Calculated properties

Formula, Symmetry, Case, Theory, Remark, Result
GaAl2N2P, P3m1, -, MACE-MPA-0 (machine-learned potential), -, incompressibility 128 GPa
Co4NiAg3, Cmmm, -, DFT-PBEsol, doubtful: the cell and its end members may not have kept one structure, Ni5Ag3–Co5Ag3 mixing energy (Cmmm endmembers as reference) 19.92 meV/atom
HfBiTe, R-3m, "sheet, 1 layer", rev-vdW-DF2, -, density of states within about 0.2 eV of the Fermi energy 0.484 states/eV per atom
CoPdNi2, P4/mmm, -, EAM (force field), -, incompressibility 156 GPa